Computed values

The (Y_Hf + Sn_Hf) complex in monoclinic hafnium dioxide (most stable geometry for each charge state) was studied in r2SCAN meta-GGA (remark: not checked against measurements), where its V_rel (q = 0) equals 9.1 Å^3.
anatase TiO₂:Cl (I41/amd) with Cl_O on 3.12% of O sites, 1.8×10²¹ cm⁻³ (neutral dopants repeated periodically, r2SCAN lattice constants of the undoped host, site symmetry m (Cs), SOC neglected) was studied in LAK on r2SCAN geometries (remark: the same calculation in HSE06 missed its lab check), where its optical effective mass of electrons m*_opt equals 1.39 mₑ and its ħω_p equals 1.35 eV.
The band of the rock of CH3 bonded to N (mixed with the antisymmetric deformation of CH3 bonded to N; the higher in wavenumber of 2 such; 4 modes per cell) at the reacting site after the step Ti(NMe2)4 → Ti(NMe2)3* + NMe2* on Ru(0001) with a (2×2) O adlayer at quarter-monolayer coverage in hcp hollows (cell area 1.0 nm²) was studied in r2SCAN+rVV10 (remark: such values missed their lab check in r2SCAN+rVV10; the product may have lower forms), where its intensity-weighted band center in the harmonic approximation equals 1256 cm⁻¹ and its harmonic vibrational frequency upon H-to-D isotopic substitution equals 1145 cm⁻¹.
An O atom (neighbours Ga at 1.81 Å (which has 4 O), Ga at 1.90 Å (4 O), In at 2.13 Å (6 O); 3.4 Å from the defect) at an O vacancy (charge 0; the missing O was bonded to 1 In and 2 Ga; nearest metals In at 1.5 Å, Ga at 1.9 Å, In at 3.2 Å, Ga at 3.2 Å and Ga at 3.4 Å) in non-crystalline In-Ga oxide of metal composition In:Ga = 2:1 was studied in LAK with a full core hole on r2SCAN geometries (remark: such values missed their lab check; a learned potential made the glass; includes a lasting rearrangement of the glass), where its O K-edge XANES onset shift (same atom, with defect minus without) equals 0.55 eV and its O K-edge XAS spectral centroid relative to that of the same atom in the absence of the defect equals -0.09 eV.
Within HSE06 hybrid DFT, the (Cᵢ + C_Si) complex in 4H-carborundum [P6₃mc] (4H polytype, charge -1, spin 1/2, on the quasi-cubic site of Si, about Cs symmetry, nucleus: C with 3 C at 1.43 to 1.58 Å, part of the defect, 1.43 Å from the atom with the most spin) is found to have an A_iso(¹³C) of -19.2 MHz, a ¹³C anisotropic hyperfine parameter b (A∥ = a + 2b) of -1.05 MHz, a spin-up minus spin-down electron count in the atom's Voronoi cell of -0.007 electrons, a Ns↑ − Ns↓ in the atom's PAW sphere of -0.003 electrons and a PAW-sphere p spin population of the atom of -0.014 electrons.
the reaction HCOOH* → CHOH* + O* on Ir(111) precovered with 3.1 acac per nm² (1.61 nm² cell, acac: acetylacetonate) was studied in rev-vdW-DF2 (remark: not checked against measurements; the layer rearranges into a lower form than its reference; the layer has a lower arrangement that the search missed; the search may have missed a lower arrangement of the layer), where its energy of reaction with all species adsorbed separately equals 1.19 eV.
Within harmonic transition-state theory on rev-vdW-DF2, the reaction BH2* → BH* + H* on Rh(100) (remark: this method missed its lab check on barriers) is found to have a 200 °C forward rate constant, log10(k/s⁻¹) of 11.9, a 300 °C forward rate constant, log10(k/s⁻¹) of 12.2, a 400 °C forward rate constant, log10(k/s⁻¹) of 12.4 and a log₁₀(k_−1/s⁻¹), reverse step, per site with θ = 1 for each reacting adsorbate, T = 300 °C of 10.2.
Within HISS, the (Pt_Si + Bi_Si) complex in elemental silicon-I (spin-polarized, total moment 1 μB at charge state 0 and 0 μB at charge state -1, not the lowest-energy structure but a metastable one at charge state -1) (remark: the spin is unsure; such values missed their lab check) is found to have a lattice relaxation energy in charge state 0, starting from the relaxed structure of charge state -1 of 0.09 eV, a HR factor, q = 0, starting at the q = -1 geometry of 4.2, an effective vibrational quantum ħΩ at charge 0 along the generalized coordinate Q between charge states 0 and -1 of 22 meV, a lattice relaxation energy in charge state -1, starting from the relaxed structure of charge state 0 of 0.08 eV, a HR factor, q = -1, starting at the q = 0 geometry of 4.0 and an effective vibrational quantum ħΩ at charge -1 along the generalized coordinate Q between charge states 0 and -1 of 21 meV.
polar orthorhombic (Pca21) HfO2 with Ca on 6.25% of the cation sites and compensating vacancies on 3.12% of the O sites ((001) film at -2% biaxial strain, one quasi-random Hf30Ca2O62 cell, lowest unconstrained path found for polarization reversal in 32 formula units) was studied in DFT-LDA (remark: not checked against measurements; the path passes a structure below both polar states), where its transition-state energy for polarization switching, relative to the initial polar state equals 28.7 meV per formula unit.
Within r2SCAN meta-GGA, SiGe (F-43m) with Be on 1.56% of the Si sites (3.7×10²⁰ cm⁻³) (ordered alloy, periodic array of neutral dopants, at the undoped r2SCAN lattice, no spin-orbit coupling) (remark: the same calculation in HSE06 missed its lab check) is found to have a calculated Eg(doped) − Eg(undoped), taken between host-like band edges of -0.067 eV.
Kᵢ in 1T-hafnium(IV) sulfide [P3̄m1] was studied in r2SCAN+rVV10 with HSE06 band edges + a hydrogenic model with r2SCAN's band mass (remark: a lower state may be missing), where its charge-state transition level (0/1+) referenced to the VBM equals 1.83 eV and its donor ionization energy (0/1+) equals 0.02 eV.
Within PBEsol at r2SCAN's lattice, the (Hf_Y + Al_Y) complex in cubic yttrium(III) oxide [Ia3̄] (C1 geometry, q = -1) is found to have a mean Al–O distance (defect Al to 2 O neighbours) of 1.797 angstrom.